First-principles data

crystal  symmetry  system  method  remark  result
Mn-Co-Ga compound Mn$_3$Co$_4$Ga  #123  -  PBEsol+DMFT  -  largest lasting moment of a d shell in the paramagnet 3.212 μB; largest instantaneous moment of a d shell 3.444 μB
barium strontium ruthenium oxide BaSrRu$_2$O$_6$  #44  uniaxial strain ε = +0.75% along [001]  PBEsol+DMFT  -  largest lasting moment of a d shell in the paramagnet 1.150 μB; largest instantaneous moment of a d shell 1.826 μB; mass enhancement of the quasiparticles 2.401
zirconium cobalt boride Zr$_2$Co$_6$B  #225  -  PBEsol+DMFT  -  largest lasting moment of a d shell in the paramagnet 0.246 μB; largest instantaneous moment of a d shell 1.426 μB; mass enhancement of the quasiparticles 1.541
MgHf2Ni9  P4/mmm  -  PBEsol+DMFT  -  largest lasting moment of a d shell in the paramagnet 0.286 μB; largest instantaneous moment of a d shell 1.008 μB; mass enhancement of the quasiparticles 1.660
Cr-Fe-Ni compound Cr$_4$Fe$_3$Ni  #115  -  PBEsol+DMFT  -  largest lasting moment of a d shell in the paramagnet 0.510 μB; largest instantaneous moment of a d shell 2.019 μB; mass enhancement of the quasiparticles 1.555
wolframite-type FeWO$_4$  -  biaxially strained by +2.25% in the (001) plane  PBEsol+DMFT  -  largest lasting moment of a d shell in the paramagnet 3.812 μB; largest instantaneous moment of a d shell 3.840 μB
Fe4STe3  P4mm  +4.5% biaxial strain in the (001) plane  PBEsol+DMFT  -  largest lasting moment of a d shell in the paramagnet 1.857 μB; largest instantaneous moment of a d shell 2.391 μB; mass enhancement of the quasiparticles 3.792
vanadium tin selenide VSn$_4$Se$_{10}$  #164  -  PBEsol+DMFT  -  largest lasting moment of a d shell in the paramagnet 1.615 μB; largest instantaneous moment of a d shell 2.233 μB; mass enhancement of the quasiparticles 2.781
Co-Fe compound Co$_2$Fe  #140  -  PBEsol+DMFT  -  largest lasting moment of a d shell in the paramagnet 1.112 μB; largest instantaneous moment of a d shell 2.041 μB; mass enhancement of the quasiparticles 2.484
Zr$_3$PtNiZnAl$_3$  #174  -  PBEsol+DMFT  -  largest lasting moment of a d shell in the paramagnet 0.018 μB; largest instantaneous moment of a d shell 1.007 μB; mass enhancement of the quasiparticles 1.016
Li-Ti-Pt-Ga compound LiTiPtGa  #216  in the unit cell of LiZrPtGa  PBEsol+DMFT  -  largest lasting moment of a d shell in the paramagnet 0.000 μB; largest instantaneous moment of a d shell 1.628 μB
Fe3Sn2  R-3m  +3% uniaxial strain along [0001], other dimensions held  PBEsol+DMFT  -  largest lasting moment of a d shell in the paramagnet 1.587 μB; largest instantaneous moment of a d shell 2.218 μB; mass enhancement of the quasiparticles 3.910
K$_2$MnGeF$_6$  #148  biaxially strained by -2% in the (0001) plane  PBEsol+DMFT  -  largest lasting moment of a d shell in the paramagnet 4.904 μB; largest instantaneous moment of a d shell 4.914 μB
vanadium nickel selenide VNi$_3$Se$_4$  #111  biaxially strained by +1% in the (001) plane  PBEsol+DMFT  -  largest lasting moment of a d shell in the paramagnet 0.280 μB; largest instantaneous moment of a d shell 1.889 μB; mass enhancement of the quasiparticles 1.609
Ru5Pt4  I4/mmm  -  PBEsol+DMFT  -  largest lasting moment of a d shell in the paramagnet 0.133 μB; largest instantaneous moment of a d shell 1.596 μB; mass enhancement of the quasiparticles 1.169
chromium telluride CrTe  #119  -  PBEsol+DMFT  not the ground state  largest lasting moment of a d shell in the paramagnet 4.180 μB; largest instantaneous moment of a d shell 4.277 μB